MoMg₄TeO₁₀ in Amm2, orthorhombic
functional: DFT-HSE06
remark: doubtful: the cell and its end members may not have kept one structure
energy of mixing ΔE_mix (reference states: Mg₂TeO₅ and Mg₂MoO₅, both in space group Cmcm): 2.661 meV atom⁻¹